DFT results

Within DFT (PBEsol), Sc2YAl2N5 [R3m] is found to have a lowest optical phonon at the zone centre (negative if imaginary) of 112.4 cm⁻¹.
Cl6Cs2PbZn [Fm-3m] was studied in DFT (PBEsol), where its lowest optical phonon at the zone centre (negative if imaginary) equals 18.36 cm⁻¹.
Cd2SSe4Zn3 [R3m] ((11-20) plane strained biaxially by -4.5%) was studied in hybrid DFT (HSE06), where its lowest optical phonon at the zone centre (negative if imaginary) equals 26.09 cm⁻¹.
Within hybrid DFT (HSE06), Mn4RuTa [F-43m] is found to have a lowest optical phonon at the zone centre (negative if imaginary) of 154.3 cm⁻¹.
Ba2ScSr [F-43m] was studied in DFT (PBEsol), where its lowest optical phonon at the zone centre (negative if imaginary) equals 75.76 cm⁻¹, its electron-phonon coupling constant λ equals 0.406 and its electrons' mean free path at 300 K equals 3.215 nm.
Within r²SCAN+D3(BJ), PtS2SnTe2 [P2/m] (uniaxially strained by -1.2% along [100]) is found to have a lowest optical phonon at the zone centre (negative if imaginary) of 81.50 cm⁻¹.
As2KNaZn2 [P-3m1] was studied in PET-OMAD-S+D3(BJ) (machine-learned potential), where its lowest optical phonon at the zone centre (negative if imaginary) equals 59.69 cm⁻¹, its mean lattice thermal conductivity at 300 K equals 2.279 W/(m K), its lattice thermal conductivity across the c axis at 300 K equals 3.019 W/(m K), its lattice thermal conductivity along the c axis at 300 K equals 0.797 W/(m K) and its mean lattice thermal conductivity at 300 K with a single isotope of each element equals 2.293 W/(m K).
AsGeLa2Pd2 [P-6m2] was studied in DFT (PBEsol), where its lowest optical phonon at the zone centre (negative if imaginary) equals 18.48 cm⁻¹, its resistivity from phonons at 300 K (in the basal plane) equals 66.24 μΩ cm, its resistivity from phonons at 300 K (along c) equals 236.2 μΩ cm, its electron-phonon coupling constant λ equals 0.689 and its electrons' mean free path at 300 K equals 3.163 nm.
Within r²SCAN+D3(BJ), AlAs2Ga3P2 [Pmm2] (at a pressure of 0.5 GPa) is found to have a lowest optical phonon at the zone centre (negative if imaginary) of 73.87 cm⁻¹, a mean electronic relative permittivity of 9.484 and a long-wavelength refractive index (mean over directions) of 3.080.
Within SevenNet-l3i5+D3(BJ) (machine-learned potential), Cd3Hg2MgS6 [P3m1] (uniaxially strained by +1.6% along [11-20]) is found to have a lowest optical phonon at the zone centre (negative if imaginary) of 18.26 cm⁻¹.
Within rVV10, VSn2S2Se4 [P3m1] is found to have a lowest optical phonon at the zone centre (negative if imaginary) of -112.4 cm⁻¹.
Bi2CuO6Re [C2/m] was studied in PET-OMat-S (machine-learned potential), where its lowest optical phonon at the zone centre (negative if imaginary) equals 66.76 cm⁻¹.